compound & symmetry & method & result \\
\hline
monoclinic Zr$_4$VSe$_8$ & C2/m, no. 12 & DFT-r2SCAN & maximum integrated spin magnetization within an atomic sphere 2.24 μB \\
rhombohedral RbCeZn$_2$Br$_8$ & R-3, no. 148 & r2SCAN+U & energy above hull (E$_{hull}$) 46 meV per atom; calculated density 4.07 g/cm3 \\